First-principles data

| Compound | System | Theory | Remark | Result |
|---|---|---|---|---|
| a-HfO2 with a surface OH coverage of 6.7 per nm² | reaction Ta(NMe2)5 → Ta(NMe2)4* + NMe2* (with one of the surface's OH pulled off it and onto the Ta, so that the unit has no bond to the surface; Ta(NMe2)5 = pentakis(dimethylamido)tantalum), surface cell area 1.19 nm², p = 10 Pa | transition-state theory on optB88-vdW//r2SCAN+rVV10 | r2SCAN+rVV10 missed its lab check on sticking probabilities; a lower, reacted state exists; one patch of a glass that a learned potential made; with estimated vibrations | base-10 logarithm of the unimolecular rate constant from the adsorbed state in s⁻¹ at 250 °C 2.5 |
| a-Si3N4 with 4.3 NH2/nm² and 4.3 NH/nm² | reaction [C6H5S]* + MoCl5 → Cl* + [C6H5S]MoCl4 at a full inhibitor layer of benzenethiol (bound by PhSH + NH2* → C6H5S* + NH3; 3.4 per nm²), less one molecule per cell,, surface cell area 1.16 nm², p = 10 Pa | transition-state theory on rev-vdW-DF2//r2SCAN+rVV10 | not checked against measurements; from a constrained structure, not a true saddle; its edge-sharing tetrahedra may be unusually reactive; one patch of a glass that a learned potential made; the slab has a lower form; with estimated vibrations | base-10 logarithm of the unimolecular rate constant from the adsorbed state in s⁻¹ at 400 °C -3.0 |
| a-Ta2O5 with a surface OH coverage of 4.7 per nm² | reaction HfCp2Cl2 → HfC10H10Cl* + Cl* (HfCp2Cl2 = dichlorobis(cyclopentadienyl)hafnium), surface cell area 1.27 nm², p = 10 Pa | transition-state theory on ωB97M-V//r2SCAN+rVV10 | r2SCAN+rVV10 missed its lab check on sticking probabilities; one patch of a glass that a learned potential made; the slab has a lower form; with estimated vibrations | base-10 logarithm of the unimolecular rate constant from the adsorbed state in s⁻¹ at 250 °C 4.9 |
| pristine Ru(0001) | reaction AlMe2(OiPr) → AlMe(OiPr)* + Me* (AlMe2(OiPr) = isopropoxodimethylaluminium) at a full inhibitor layer of acetic acid (bound by AcOH → C2H3O2* + ½ H2; 7.6 per nm²), surface cell area 1.57 nm², p = 10 Pa | transition-state theory on optB88-vdW//r2SCAN+rVV10 | not checked against measurements; from a constrained structure, not a true saddle; with estimated vibrations | base-10 logarithm of the unimolecular rate constant from the adsorbed state in s⁻¹ at 250 °C -31.2 |
| a-SiO2 with a surface OH coverage of 4.1 per nm² | reaction O-H* + Ru(cymene)(chd) → O-Ru(chd)(cymene·H)* (Ru(cymene)(chd) = (1,3-cyclohexadiene)(p-cymene)ruthenium) at a full inhibitor layer of acetic acid (bound by AcOH + OH* → C2H3O2* + H2O; 3.4 per nm²), surface cell area 1.45 nm², p = 10 Pa | transition-state theory on optB88-vdW//r2SCAN+rVV10 | not checked against measurements; an unconfirmed saddle; one patch of a glass that a learned potential made; the slab has a lower form; with estimated vibrations | base-10 logarithm of the unimolecular rate constant from the adsorbed state in s⁻¹ at 250 °C -13.2 |
| pristine W(110) | reaction [C2H3O2]* + Ru(EtCp)2 → EtCp* + [C2H3O2]Ru(EtCp)* (Ru(EtCp)2 = bis(ethylcyclopentadienyl)ruthenium) at a full inhibitor layer of acetic acid (bound by AcOH → C2H3O2* + ½ H2; 7.4 per nm²), less one molecule per cell,, surface cell area 1.48 nm², p = 10 Pa | transition-state theory on rev-vdW-DF2//r2SCAN+rVV10 | not checked against measurements; from a constrained structure, not a true saddle; with estimated vibrations | base-10 logarithm of the unimolecular rate constant from the adsorbed state in s⁻¹ at 250 °C -51.9 |
| a-Al2O3 with a surface OH coverage of 7.2 per nm² | reaction O-[C4H12NSi]* + AlMe3 → O-AlMe2* + [C4H12NSi]Me (AlMe3 = trimethylaluminium) at a full inhibitor layer of bis(dimethylamino)dimethylsilane (bound by SiMe2(NMe2)2 + H* → SiC4H12N* + C2H7N; 1.8 per nm²), less one molecule per cell,, surface cell area 1.11 nm², p = 10 Pa | transition-state theory on ωB97M-V//r2SCAN+rVV10 | not checked against measurements; from a constrained structure, not a true saddle; one patch of a glass that a learned potential made; other bonds change too; the slab has a lower form; with estimated vibrations | base-10 logarithm of the unimolecular rate constant from the adsorbed state in s⁻¹ at 250 °C 0.1 |
| pristine Mo(110) | reaction HBpin → B(pin)* + H* (HBpin = pinacolborane), surface cell area 1.12 nm², p = 10 Pa | transition-state theory on optB88-vdW//r2SCAN+rVV10 | r2SCAN+rVV10 missed its lab check on sticking probabilities | base-10 logarithm of the unimolecular rate constant from the adsorbed state in s⁻¹ at 250 °C 12.9; common logarithm of the rate coefficient for the reverse process (per second) at 250 °C 10.3; log10 of the reaction probability per impingement at T = 250 °C 0.0 |
| pristine Cu(111) | reaction HfCl4 → HfCl3* + Cl* at a full inhibitor layer of butylphosphonic acid (bound by BuPO3H2 → PC4H10O3* + ½ H2; 5.4 per nm²), surface cell area 1.48 nm², p = 10 Pa | transition-state theory on rev-vdW-DF2//r2SCAN+rVV10 | not checked against measurements; from a constrained structure, not a true saddle; the inhibitors move aside, over an unknown barrier; the top may be a constrained point on the way into the layer; with estimated vibrations | base-10 logarithm of the unimolecular rate constant from the adsorbed state in s⁻¹ at 250 °C -19.6 |
| hydroxylated m-ZrO2(-111) with 4.5 bridging OH/nm² | reaction aniline → NHPh* + H* (by N-H scission), surface cell area 1.33 nm², p = 10 Pa | transition-state theory on rev-vdW-DF2//r2SCAN+rVV10 | this method missed its lab check on sticking probabilities; includes a rearrangement of the surface; with estimated vibrations | base-10 logarithm of the unimolecular rate constant from the adsorbed state in s⁻¹ at 250 °C 4.9 |
| bare TiN(100) | reaction BuSH → SBu* + H* (by S-H scission, with the H going to the surface's N; BuSH = butanethiol), 1.16 nm² cell, gas at 10 Pa | transition-state theory on optB88-vdW//r2SCAN+rVV10 | r2SCAN+rVV10 missed its lab check on sticking probabilities; with estimated vibrations | base-10 logarithm of the unimolecular rate constant from the adsorbed state in s⁻¹ at 250 °C 11.1 |